Calculated properties

Q: What does hybrid DFT (HSE06) give for a lanthanum dopant on a zirconium site in monoclinic ZrO2 (charge +1, spin 1, about C1 symmetry, nucleus: O with 2 Zr at 2.05 to 2.24 Å, 1 O at 2.29 Å and 1 La at 2.36 Å, with the most spin, mean of 2 alike) (remark: a lower, rearranged state exists)?
A: The smallest-magnitude principal value of the ¹⁷O hyperfine tensor is 9.71 MHz, the intermediate-magnitude principal value of the ¹⁷O hyperfine tensor is 10.1 MHz, the ¹⁷O principal hyperfine coupling constant (largest in magnitude) is -111 MHz and the A_iso^core(¹⁷O) is 34.6 MHz.

Q: What does hybrid DFT (HSE06) give for an arsenic dopant on an oxygen site in β-Ga2O3 in C2/m, no. 12 (charge +2, spin 1/2, on the O site with 3 Ga at a mean 1.91 Å, about C1 symmetry, nucleus: O with 3 Ga at 1.86 to 1.96 Å, 2.66 Å from the atom with the most spin) (remark: this charge is never the stable one)?
A: The smallest-magnitude principal value of the ¹⁷O hyperfine tensor is -29.0 MHz, the intermediate-magnitude principal value of the ¹⁷O hyperfine tensor is -29.4 MHz, the ¹⁷O principal hyperfine coupling constant (largest in magnitude) is -64.5 MHz and the A_iso^core(¹⁷O) is 9.32 MHz.

Task: estimate the hybrid DFT (HSE06) result for a germanium dopant on a silicon site adjacent to a carbon dopant on an oxygen site in low quartz (SiO2) (charge 0, spin 1, about C1 symmetry, nucleus: O with 2 Si at 1.61 to 1.62 Å, 2.75 Å from the atom with the most spin).
Answer: smallest-magnitude principal value of the ¹⁷O hyperfine tensor -9.59 MHz, intermediate-magnitude principal value of the ¹⁷O hyperfine tensor -10.4 MHz, ¹⁷O principal hyperfine coupling constant (largest in magnitude) -16.6 MHz and A_iso^core(¹⁷O) 1.75 MHz

Task: estimate the hybrid DFT (HSE06) result for a cobalt dopant on a hafnium site in monoclinic HfO2 in P2_1/c, no. 14 (charge +2, spin 3/2, about C1 symmetry, nucleus: O with 3 Hf at 2.06 to 2.12 Å, 5.2 Å from the atom with the most spin) (remark: a lower, rearranged state exists; the ground state is unsure).
Answer: smallest-magnitude principal value of the ¹⁷O hyperfine tensor 0.48 MHz, intermediate-magnitude principal value of the ¹⁷O hyperfine tensor 0.67 MHz, ¹⁷O principal hyperfine coupling constant (largest in magnitude) -14.6 MHz and A_iso^core(¹⁷O) 4.25 MHz

Task: estimate the hybrid DFT (HSE06) result for a ruthenium dopant on an indium site in c-In2O3 (charge +2, spin 3/2, on the In site with 6 O at a mean 2.18 Å, about S6 symmetry, nucleus: O with 1 Ru at 1.96 Å and 3 In at 2.24 to 2.33 Å, 1.96 Å from the atom with the most spin, mean of 6 alike).
Answer: smallest-magnitude principal value of the ¹⁷O hyperfine tensor 4.42 MHz, intermediate-magnitude principal value of the ¹⁷O hyperfine tensor -4.69 MHz, ¹⁷O principal hyperfine coupling constant (largest in magnitude) -7.42 MHz and A_iso^core(¹⁷O) 3.72 MHz

Task: estimate the hybrid DFT (HSE06) result for F on O's site next to interstitial F in InGaZnO4 in P2/m (Ga and Zn ordered in rows, charge +1, spin 1/2, on the O site with 2 Ga and 2 Zn at a mean 1.99 Å, about C1 symmetry, nucleus: O with 1 Ga at 1.81 Å and 2 Zn at 2.11 to 2.13 Å, with the most spin).
Answer: smallest-magnitude principal value of the ¹⁷O hyperfine tensor 29.0 MHz, intermediate-magnitude principal value of the ¹⁷O hyperfine tensor 29.9 MHz, ¹⁷O principal hyperfine coupling constant (largest in magnitude) -208 MHz and A_iso^core(¹⁷O) 68.8 MHz

Q: What does hybrid DFT (HSE06) give for an aluminum self-interstitial in α-Al2O3 (charge +2, spin 1/2, about C3 symmetry, nucleus: O with 4 Al at 1.77 to 2.11 Å, 1.77 Å from the atom with the most spin, mean of 3 alike) (remark: this charge is never the stable one)?
A: The smallest-magnitude principal value of the ¹⁷O hyperfine tensor is -13.8 MHz, the intermediate-magnitude principal value of the ¹⁷O hyperfine tensor is -13.9 MHz, the ¹⁷O principal hyperfine coupling constant (largest in magnitude) is -21.1 MHz and the A_iso^core(¹⁷O) is 1.34 MHz.

Task: estimate the hybrid DFT (HSE06) result for a gallium dopant on a hafnium site in ordered Hf0.5Zr0.5O2 in Pc, no. 7 (polar orthorhombic phase, Hf and Zr in alternate (001) planes, charge -2, spin 1/2, about C1 symmetry, nucleus: O with 1 Ga at 1.99 Å and 2 Zr at 2.01 to 2.13 Å, 1.99 Å from the atom with the most spin) (remark: this charge is never the stable one).
Answer: smallest-magnitude principal value of the ¹⁷O hyperfine tensor -32.1 MHz, intermediate-magnitude principal value of the ¹⁷O hyperfine tensor -32.3 MHz, ¹⁷O principal hyperfine coupling constant (largest in magnitude) -46.5 MHz and A_iso^core(¹⁷O) 3.19 MHz

Task: estimate the hybrid DFT (HSE06) result for a titanium dopant on a silicon site in sinoite (Si2N2O) (charge -1, spin 1/2, about C1 symmetry, nucleus: O with 1 Si at 1.59 Å and 1 Ti at 1.84 Å, 1.84 Å from the atom with the most spin).
Answer: smallest-magnitude principal value of the ¹⁷O hyperfine tensor 2.90 MHz, intermediate-magnitude principal value of the ¹⁷O hyperfine tensor 5.52 MHz, ¹⁷O principal hyperfine coupling constant (largest in magnitude) 8.24 MHz and A_iso^core(¹⁷O) -0.68 MHz

Q: What does hybrid DFT (HSE06) give for a magnesium dopant on a titanium site in tetragonal TiSrO3 in I4/mcm, no. 140 (charge -1, spin 1/2, about C1 symmetry, nucleus: O with 1 Ti at 1.95 Å, 1 Mg at 2.10 Å and 2 Sr at 2.57 to 2.61 Å, with the most spin) (remark: this charge is never the stable one; some of the distortion may be the host's own)?
A: The smallest-magnitude principal value of the ¹⁷O hyperfine tensor is 40.2 MHz, the intermediate-magnitude principal value of the ¹⁷O hyperfine tensor is 41.3 MHz, the ¹⁷O principal hyperfine coupling constant (largest in magnitude) is -203 MHz and the A_iso^core(¹⁷O) is 70.4 MHz.

Q: What does hybrid DFT (HSE06) give for an oxygen-site vacancy adjacent to a nitrogen dopant on an oxygen site in cassiterite (SnO2) (charge +2, spin 1/2, about C2v symmetry, nucleus: O with 3 Sn at 2.04 to 2.07 Å, 3.45 Å from the atom with the most spin, mean of 2 alike)?
A: The smallest-magnitude principal value of the ¹⁷O hyperfine tensor is 0.92 MHz, the intermediate-magnitude principal value of the ¹⁷O hyperfine tensor is 1.02 MHz, the ¹⁷O principal hyperfine coupling constant (largest in magnitude) is -1.22 MHz and the A_iso^core(¹⁷O) is 0.36 MHz.

Q: What does hybrid DFT (HSE06) give for Ni on Zn's site in wurtzite ZnO in P63mc (charge +1, spin 3/2, about C3v symmetry, nucleus: O with 4 Zn at 1.96 to 1.98 Å, 4.94 Å from the atom with the most spin, mean of 3 alike)?
A: The smallest-magnitude principal value of the ¹⁷O hyperfine tensor is -0.10 MHz, the intermediate-magnitude principal value of the ¹⁷O hyperfine tensor is -0.11 MHz, the ¹⁷O principal hyperfine coupling constant (largest in magnitude) is -1.04 MHz and the A_iso^core(¹⁷O) is 0.19 MHz.